Calculated properties

Y4CO3 (#13) was studied in DFT (r2SCAN), where its real part ε_1 of the complex permittivity for 633 nm light equals -3.6 and its imaginary part of the dielectric function at 633 nm equals 1.1.

Within DFT (r2SCAN), K2Zn3ScF12 (potassium zinc scandium fluoride) (#166) is found to have a real part ε_1 of the complex permittivity for 633 nm light of 1.6 and an imaginary part of the dielectric function at 633 nm of 0.45.